DFT results

α-cristobalite SiO<sub>2</sub>(101) surface with 4.9 single silanol groups per nm², band of the bend of OH bonded to Hf and Si (one mode per cell) at the reacting site before the step O-HfCl3* + H2O2 → O-HfCl2(OOH)* + HCl (earlier: HfCl4 binds at O-H and loses Cl as HCl), 1.6 nm² cell | HSE06-D3(BJ) (remark: such values missed their lab check in r2SCAN+rVV10) | harmonic frequency 1129 cm-1
β-Si<sub>3</sub>N<sub>4</sub>(0001) with surface densities of 6.0 nm⁻² for NH<sub>2</sub> and 6.0 nm⁻² for NH, band of the wag of NH2 bonded to Si (mixed with the bend of NH bonded to two Si; one mode per cell) at the reacting site after the step Ru(dmbd)(CO)3 → Ru(dmbd)(CO)2* + CO (dmbd = 2,3-dimethylbutadiene), 1.5 nm² cell | PBEsol (remark: such values missed their lab check in r2SCAN+rVV10; the product may have lower forms; less sure, as it couples to atoms that were held) | harmonic frequency 705 cm-1
otherwise H-covered Si(110), band of the Si-H stretch of SiH bonded to three Si (the higher in wavenumber of 2 such; 3 modes per cell) at the reacting site after the step GaCl3(g) → GaCl2* + Cl* (at two bonded surface atoms (bare Si and bare Si)), 1.3 nm² cell | rev-vdW-DF2 (remark: the product may have lower forms) | ω<sub>harm</sub> (intensity-weighted mean) 2106 cm-1
hydroxylated monoclinic HfO<sub>2</sub>(-111) with terminal and bridging OH densities of 2.3 and 2.3 nm⁻² respectively, band of the bend of OH bonded to two Hf (mixed with the Hf-O stretch of OH bonded to two Hf; the 4th highest in wavenumber of 4 such; one mode per cell) at the reacting site after the step O-H* + O-Hf(OH)3* → (O)2Hf(OH)2* + H2O (earlier: HfCl4 binds at O-H and loses Cl as HCl, then H2O replaces the grafted group's Cl with OH, releasing HCl (three times)), 1.3 nm² cell | rev-vdW-DF2 (remark: such values missed their lab check in r2SCAN+rVV10; the product may have lower forms; less sure, as it couples to atoms that were held) | harmonic frequency 602 cm-1
OH-terminated amorphous InGaZnO<sub>4</sub> (6.9 OH nm⁻²), band of the Ga-O stretch of OH bonded to Ga (the higher in wavenumber of 2 such; one mode per cell) at the reacting site after the step O-ZrCl3* + H2O → O-ZrCl2(OH)* + HCl (earlier: ZrCl4 binds at O-H and loses Cl as HCl), 1.2 nm² cell | rev-vdW-DF2 (remark: such values missed their lab check in r2SCAN+rVV10; one small patch, and a learned potential made the glass; other bonds also changed, which the equation doesn't show; the product may have lower forms) | harmonic frequency 645 cm-1
adsorbate-free Ru(0001), gain peak (mostly the antisymmetric N-C stretch of CH3 bonded to N) in the infrared difference spectrum (after less before, reacting groups only, field normal to the surface, 20 cm-1 line width) of the step Ti(NMe2)4 → Ti(NMe2)3* + NMe2*, 1.0 nm² cell | r2SCAN+rVV10 (remark: such values missed their lab check in r2SCAN+rVV10; the product may have lower forms) | harmonic frequency 1171 cm-1